triclinic Zn4CdS3Te2 (space group P1) by DFT-r2SCAN => hole mass (harmonic mean over directions) 0.354 m_e, highest zone-centre vibration of the computed cell 302.3 cm⁻¹, energy of mixing from Zn5S3Te2 and Cd5S3Te2 in the C2 structure 7.944 meV/atom